Simulation summary

With r2SCAN+rVV10//PBE0-D3(BJ), we obtain for the gas-phase reaction SiCl3OCH(CH3)2 → SiCl3OCHCH3 + CH3 (remark: not checked against measurements) a heat of reaction, ΔH, at 298 K of 337.5 kJ/mol.

With HSE06 hybrid DFT, we obtain for near-interfacial V_O defect with one F atom added, a-Al2O3 on a-SiO2 (d_int = 1.2 Å (in a-Al2O3, from interface #1)) (remark: one site in one model; a nearby site is lower; a lower state of another sort isn't counted; includes a wider rearrangement of the stack; a lower structure may be missing; not checked against measurements) a passivation reaction energy referenced to F2 molecules, with the Fermi level at mid-gap of amorphous Al2O3 (negative = exothermic) of -5.18 eV and a ΔE_pass for HF → passivated defect + 1/2 H2, EF at midgap of a-Al2O3 (negative = exothermic) of -2.28 eV.

Calculations on a bismuth dopant on a carbon site in 4H-SiC (4H, hex. C site, net charge +1, 1E+20 defects/cc, excl. free-carrier scattering) with PBEsol (partly with r2SCAN force constants) + T-matrix and Boltzmann transport (remark: the same calculation in r2SCAN missed its lab check on dopants that give free carriers; from a small supercell, whose images affect the defect strongly) yield an average phonon-defect scattering rate at 2 THz due to the mass difference only of 7.5 ns⁻¹, an average phonon-defect scattering rate at 3 THz due to the mass difference only of 140 ns⁻¹, an average phonon-defect scattering rate at 4 THz due to the mass difference only of 790 ns⁻¹, an average phonon-defect scattering rate at 6 THz due to the mass difference only of 95 ns⁻¹, an average phonon-defect scattering rate at 8 THz due to the mass difference only of 59 ns⁻¹ and an average phonon-defect scattering rate at 12 THz due to the mass difference only of 89 ns⁻¹.

With r2SCAN on r2SCAN+rVV10 geometries, we obtain for a surface O atom (bonded to Hf, and to Mo of the adsorbate; accepting an H bond from O; level with the adsorbate-free surface's top heavy atom) beside the adsorbed product of the step O-H* + Mo(NtBu)2(NMe2)2 → O-Mo(NtBu)2(NMe2)* + HNMe2 on monoclinic HfO2(-111) hydroxylated to 2.3 bridged and 2.3 terminal OH groups/nm² (adsorbed at an areal density of 0.76/nm²) (remark: the product may have lower forms) a ground-state Bader charge of O of -1.13 e and a Bader charge on O in the core-hole state, including the charge of the hole of -0.73 e.

Calculations on the band of the symmetric N-H stretch of weakly hydrogen-bonded NH2 bonded to Si (5 modes per cell) at the reacting site before the step Mo(CO)6 → Mo(CO)5* + CO on β-Si3N4(0001) functionalized with NH2 at 6.0/nm² and NH at 6.0/nm² (supercell cross-section 1.5 nm²) with rev-vdW-DF2 (remark: such values missed their lab check in r2SCAN+rVV10) yield a harmonic vibrational frequency (intensity-weighted average) of 3392 1/cm.

Calculations on the reaction Ru(CH3)Cp(CO)* → Ru(CH3)(CO)* + (Cp)* on Ru(0001) with harmonic transition-state theory on optB88-vdW//rev-vdW-DF2 (remark: the same calculation in rev-vdW-DF2 missed its lab check on barriers; DFT didn't follow the whole path) yield a log10 of the forward rate coefficient in s⁻¹ at 200 °C of 7.1, a log10 of the forward rate coefficient in s⁻¹ at 300 °C of 8.1, a log10 of the forward rate coefficient in s⁻¹ at 400 °C of 8.9 and a lg(k_rev/s⁻¹) at 300 °C, site-normalised, unit coverages of 0.0.

Calculations on interstitial O in a stack of orthorhombic Hf0.5Zr0.5O2 between TiN(111) electrodes (embedded 2.6 Å in the electrode at interface 1, 6.3×10¹³ cm⁻²) with r2SCAN meta-GGA (remark: one site in one model; only metastable here; the oxide holds a little charge at the Fermi level; only its sign was checked against measurements) yield a change in n-type Schottky barrier height, ΔSBH_n (positive with rising EWF) of -0.01 eV.

With ωB97M-V//PBE0-D3(BJ), we obtain for the gas-phase reaction LaMe3 + NH3 → LaMe2(NH2) + CH4 (remark: not checked against measurements) a ΔrH(298 K) of -121.0 kJ/mol, a reaction free energy at 298 K and 1 bar of -119 kJ/mol, a reaction free energy at 500 K and 1 bar of -118 kJ/mol and a reaction free energy at 700 K and 1 bar of -117 kJ/mol.

With rev-vdW-DF2//r2SCAN+rVV10, we obtain for the reaction Ga (adatom) + Al (top layer) → Ga (top layer) + Al (adatom) (an adatom's exchange into the top layer) on clean (110) face of AlAs (periodic surface cell, 1.36 nm²) (remark: not checked against measurements) an activation energy of 1.33 eV and a reverse activation energy of 0.64 eV.

Calculations on a self-supporting film (orientation (100), thickness 0.72 nm) of AlNi (space group Pm-3m, #221) (conduction along [010] at 300 K, ordered array of 6.1 nitrogen adatoms per nm² on the upper face of 5 atomic layers ending in aluminum on both sides) with r2SCAN meta-GGA (remark: not checked against measurements; for the clean film: a slightly lower magnetic state may exist) yield a ballistic conductance ratio G/G_clean (same crystallographic direction) of 0.628.

Calculations on an O atom (bonded to 1 In and 3 Zn; 3.44 Å from the defect) at an O vacancy holding two H (charge +2; as one H on metal and a hydroxyl; the missing O was bonded to 2 In and 2 Zn; nearest metals Zn at 1.9 Å, In at 2.0 Å, In at 2.3 Å, Zn at 3.0 Å and Zn at 3.5 Å) in a-In-Zn-O (cation ratio In:Zn = 1:2) with r2SCAN meta-GGA (remark: not checked against measurements; a learned potential made the glass; without the cell's charged background, about 0.2 eV higher per unit of positive charge; with the core hole its sign may differ) yield an O 1s BE shift (initial state only) vs. mean O BE of the defect-free film of -0.14 eV and a ΔEB(O 1s, initial state) with respect to the same site in the defect-free cell of 0.02 eV.

Calculations on the reaction pyridine → C5H5N* (in which its C bonds to the surface's O) on model ruthenium native oxide, disordered RuO2 on Ru(0001), OH density 3.8 per nm² (simulation cell cross-section 1.57 nm²) with r2SCAN+rVV10 (remark: one patch of a glass that a learned potential made) yield a C-O distance at the transition state (a bond that the reaction forms, shorter of two) of 1.53 Å, a C-O distance at the transition state (a bond that the reaction forms, longer of two) of 2.21 Å and a lower bound on the saddle-point imaginary frequency of 165 1/cm.